Q: What does r²SCAN give for KC2N2I [C2/m]?
A: The magnetic moment per atom is 0.00 μB/atom.

Q: What does r²SCAN give for K2Sn(BO3)2 [R-3m]?
A: The magnetic moment per atom is 0.00 μB/atom.

Q: What does PBEsol give for CaLaMg2 [Fm-3m]?
A: The magnetic moment per atom is 0.00 μB/atom.

Q: What does r²SCAN give for CsSn3 [P6_3/mmc]?
A: The magnetic moment per atom is 0.00 μB/atom.

Task: estimate the r²SCAN result for Ta2NbPd2 [I4/mmm].
Answer: magnetic moment per atom 0.00 μB/atom

Q: What does r²SCAN give for Na2CO3 [C2/m]?
A: The magnetic moment per atom is 0.00 μB/atom.

Q: What does PBE give for ZrNi4Be8 [I4/mmm]?
A: The magnetic moment per atom is 0.00 μB/atom.

Q: What does r²SCAN+rVV10 give for BaTm2Se4 [Pnma] (remark: 4f moments left out)?
A: The magnetic moment per atom is 0.00 μB/atom.